## HCHO(a) → HCO(a) + H(a) on the Ir(100) facet
rev-vdW-DF2 results
carbon-hydrogen distance in the activated complex (bond being broken): 1.35 Å
ν‡ (magnitude of the imaginary frequency, fixed slab): 261 cm⁻¹
net Bader charge on the adsorbate in the activated complex: -0.54 e
ZPE difference between transition state and initial state: -0.04 eV

## the reaction Rh(acac)3* → Rh(CH3C(O)CHC(CH2)O)(acac)2* + H* on Rh(100), acac: acetylacetonate
rev-vdW-DF2 results
carbon-hydrogen distance in the activated complex (bond being broken): 1.50 Å
ν‡ (magnitude of the imaginary frequency, fixed slab): 851 cm⁻¹
net Bader charge on the adsorbate in the activated complex: -0.54 e
ZPE difference between transition state and initial state: -0.14 eV